Computed values

| formula | space group | theory | remark | enthalpy of mixing ΔH$_{mix}$ from the P1 end members AlPS$_3$Se and GaPS$_3$Se [meV atom⁻¹] |
|---|---|---|---|---|
| ordered Al$_{0.5}$Ga$_{0.5}$PS$_3$Se | P1 | WC | doubtful: it includes the strain energy of another functional's geometry | 0.123 |